{"formula": "W3VC4", "sg": "Pmm2", "xc": "DFT (LDA)", "calculated band gap Eg [eV]": 0.00}
{"formula": "Ag1 Au1 Ga4 In2 La2", "sg": "C2, monoclinic", "case": "+1.6% (001) biaxial strain, out-of-plane dimension fixed", "xc": "DFT (PBEsol)", "calculated band gap Eg [eV]": 0.00}
{"formula": "Br4 Hf3 N4 Ti1", "sg": "Pm, monoclinic", "xc": "HSE06+D3(BJ)", "calculated band gap Eg [eV]": 2.24}
{"formula": "Al1 Au1 Ti1", "sg": "F-43m, cubic", "case": "keeping the HfAuAl lattice", "xc": "evGW0@r2SCAN", "calculated band gap Eg [eV]": 0.77}
{"formula": "Au1 La1 O2", "sg": "R-3m, rhombohedral", "case": "at p = 12 GPa", "xc": "mBJ", "calculated band gap Eg [eV]": 3.40}
{"formula": "orthorhombic tridymite (SiO2)", "sg": "C222_1, orthorhombic", "xc": "PBEsol0", "calculated band gap Eg [eV]": 8.14, "experimental value": "SiO2 (phase not stated): band gap 8.8 eV"}
{"formula": "HfWTi2C4", "sg": "R3m", "xc": "r2SCAN+SOC", "calculated band gap Eg [eV]": 0.00}
{"formula": "Mo1 S1 Te1", "sg": "Cm, monoclinic", "case": "ε_[010] = +1.5%, uniaxial", "xc": "HSE06+D3(BJ)", "calculated band gap Eg [eV]": 1.04}
{"formula": "Mo1 Nb1 Pd1", "sg": "P4/nmm, tetragonal", "xc": "rMS-RPBEl", "calculated band gap Eg [eV]": 0.00}
{"formula": "S2 Se1 Sn2 Te1", "sg": "P3m1, trigonal", "case": "ε_[1-100] = +1%, uniaxial", "xc": "MS0", "calculated band gap Eg [eV]": 0.00}
{"formula": "Sr5MgS6", "sg": "C2/m", "case": "-1.2% uniaxial strain along [010]", "xc": "GLLB-SC", "calculated band gap Eg [eV]": 4.94}
{"formula": "Ba1 Mg1", "sg": "Pmma, orthorhombic", "xc": "HSEsol", "calculated band gap Eg [eV]": 0.00}
{"formula": "Al5As3Sb2", "sg": "Imm2", "case": "+1% biaxial strain in the (001) plane", "xc": "TM", "calculated band gap Eg [eV]": 0.69}
{"formula": "Co2 In1 Sc1", "sg": "Cmmm, orthorhombic", "xc": "hybrid DFT (HSE06)", "calculated band gap Eg [eV]": 0.00}
{"formula": "Hg1 Pb3 S2 Te2", "sg": "Cm, monoclinic", "xc": "DFT (PBEsol)", "remark": "doubtful: the gap is so narrow that the bands may be crossed or inverted", "calculated band gap Eg [eV]": 0.10}
{"formula": "Cd4 Mg1 Te6 Zn1", "sg": "P3m1, trigonal", "xc": "TASK", "calculated band gap Eg [eV]": 2.11}
{"formula": "Cs1 P1 Zn1", "sg": "P6_3/mmc, hexagonal", "xc": "TM", "calculated band gap Eg [eV]": 0.37}
{"formula": "Ga2 La1 Sc1", "sg": "Cmmm, orthorhombic", "xc": "HISS", "calculated band gap Eg [eV]": 0.00}
{"formula": "Ni1 Pd1 Sn1", "sg": "P4/nmm, tetragonal", "xc": "r2SCAN-L", "calculated band gap Eg [eV]": 0.00}
{"formula": "C3 Si3 Sn2", "sg": "Pm, monoclinic", "case": "keeping the Ge2Si3C3 lattice", "xc": "DFT (r2SCAN)", "calculated band gap Eg [eV]": 0.00}
{"formula": "alpha-cristobalite GeO2", "sg": "P41212", "case": "+3% biaxial strain in the (110) plane", "xc": "PBE0", "calculated band gap Eg [eV]": 6.19, "experimental value": "unstrained GeO2 (amorphous): optical gap 5.63 eV"}
{"formula": "C3 I1 N1", "sg": "P2_1/m, monoclinic", "case": "at p = 1.5 GPa", "xc": "TM", "calculated band gap Eg [eV]": 3.04}
{"formula": "Sn2CAs4", "sg": "Aea2", "xc": "rev-vdW-DF2", "calculated band gap Eg [eV]": 0.00}
{"formula": "Cs2AsF5", "sg": "I4mm", "xc": "DD-PBE0", "calculated band gap Eg [eV]": 8.71}